First-principles data

| crystal | space group | functional | bulk modulus [GPa] |
|---|---|---|---|
| trigonal ordered ZnSe₀.₅S₀.₅ | P3m1 | r²SCAN+rVV10 | 73 |
| trigonal Ba1 La2 Te3 | P3̄m1 | DFT (r2SCAN) | 47 |
| beta-V₄As₃ | - | DFT (r2SCAN) | 107 |